We ran harmonic transition-state theory on optB88-vdW//rev-vdW-DF2 on the reaction Si2H6* → 2 SiH3* on Ni/Si-terminated NiSi(111) precovered with 8.6 CO per nm² (1.16 nm² cell) (remark: the same calculation in rev-vdW-DF2 missed its lab check on clean surfaces' barriers; the surface itself rearranges; the saddle has no imaginary mode on a rigid slab; the layer rearranges into a higher form than its reference, and a lower one may exist; DFT didn't follow the whole path) and found that its log₁₀ of the forward rate constant kf (s⁻¹) at 200 °C is -13.4, its log₁₀ of the forward rate constant kf (s⁻¹) at 300 °C is -9.4 and its log₁₀ of the forward rate constant kf (s⁻¹) at 400 °C is -6.5. When the aqueous etch step in which water, assisted by NH3, cleaves the Si-Si bond of the Si cluster model SiH2(OH)-SiH3 (microsolvated by 3 extra waters, 1 mol/L etchant, associative route) is calculated with LC-ωPBE-D3(BJ)/SMD//B3LYP-D4 (remark: this method missed its lab check), the G_rel of the product complex (25 °C, reference: infinitely separated reactants) is -79.0 kJ/mol.